First-principles data

crystal; symmetry; functional; calculated bandgap [eV]
NaNb₂S₄; P2/m, #10; r2SCAN+rVV10; 0.00
Fe₃Rh₂Ga; P3̄m1, #164; r2SCAN+rVV10; 0.00
RbSeO2F; P31; GW (G0W0@r2SCAN); 6.32
KBa₂SbS₄; Cm, #8; hybrid DFT (HSE06); 2.40
Bi₂SiO₅; Cmc2₁, #36; DD-r2SCANH with spin-orbit coupling; 4.49
Ac₂O₂Te; P3̄m1, #164; DD-r2SCANH with spin-orbit coupling; 2.16
K₂Te₃; Immm, #71; r2SCAN+rVV10; 0.90
CoAlO₃; R3̄, #148; hybrid DFT (HSE06); 4.49
HfZrO₄; I4₁/a, #88; hybrid DFT (HSE06); 5.98
rock salt ZrC; Fm3̄m, #225; r2SCAN+rVV10; 0.00
NaHS; R3m, #160; hybrid DFT (HSE06); 4.40
LaGe2O5F; Cm; hybrid DFT (HSE06); 6.00
K₆CoSe₄; P6₃mc, #186; r2SCAN+rVV10; 1.63
CsPbBiS₃; P3m1, #156; hybrid DFT (HSE06); 1.51
KAuBr2; I-42m; hybrid DFT (HSE06); 2.97
Li₂TlBi₃F₁₆; P4̄, #81; G0W0 with spin-orbit coupling; 4.29